Calculated properties

Compound; Space group; lab value; Functional; E_form [eV/atom]
Ga₂Te₅ (digallium pentatelluride); No. 36; -; r²SCAN+rVV10; -0.3
Y₂WO₆ (yttrium oxytungstate); No. 19; Y2WO6 (P2/c): formation enthalpy -2929 kJ/mol; HSE06 hybrid DFT; -3.1
BaSr3SnSeS4; P1; -; r²SCAN+rVV10; -2.0
Hg3In2; I-43d; -; GGA-PBEsol; 0.1
Li4CuAgSb2; Pmma; -; r²SCAN+rVV10; -0.5
InSc₂Se₄; No. 63; -; r2SCAN meta-GGA; -1.5
GeO₈ThZr₂; No. 5; -; r2SCAN meta-GGA; -3.3
ScInMoO6; Pnc2; -; r2SCAN meta-GGA; -2.5
Cu₄NiPd₃; No. 229; -; r2SCAN meta-GGA; 0.0
AgGaMg₂Se₄; No. 31; -; HSE06+D3; -1.0
O₆Ta₂Y; No. 26; -; r2SCAN meta-GGA; -3.3
Pd₂Pt₃Se₅; No. 215; -; r2SCAN meta-GGA; -0.3
In3Al2BiSb4; R3m; -; r²SCAN+rVV10; -0.2
VRe4N3; P-6m2; -; r2SCAN meta-GGA; -0.4
Al5Nb3O12; P-3c1; -; r²SCAN+rVV10; -3.0
HgCd2ZnSb4; Pc; -; HSE06 hybrid DFT; -0.1
NaCl-type mercury selenide; -; HgSe (α, F-43m): formation enthalpy -57 kJ/mol (298.15 K, third-law evaluation, uncertainty 20, torsion-effusion vapour pressure); r2SCAN meta-GGA; -0.1
antiperovskite manganese nickel nitride; No. 221; -; r2SCAN meta-GGA; -0.4
Be₃MgSe₄; No. 215; -; r²SCAN+rVV10; -1.0
Te3Se; P3121; -; r²SCAN+rVV10; 0.0
GaMoO2; P2/c; -; r2SCAN meta-GGA; -1.4
SScTe; No. 71; -; r2SCAN meta-GGA; -1.5
KLaW₂O₈ (potassium lanthanum tungstate); No. 82; -; r2SCAN meta-GGA; -2.8
Fe₂O₅Ta; No. 2; -; r²SCAN+U; -2.3